Calculated properties

Within HSE, the S_O–Ta_Hf center in m-hafnium dioxide (charge 0, spin 1/2, on the O site with 3 Hf at a mean 2.08 Å, about C1 symmetry, nucleus: Hf with 7 O at 2.04 to 2.24 Å, 3.35 Å from the atom with the most spin) is found to have a Voronoi spin population of the atom of 0.010 electrons, a PAW-sphere s spin population of the atom of 0.001 electrons and a d-orbital spin population in the atom's PAW sphere of 0.009 electrons.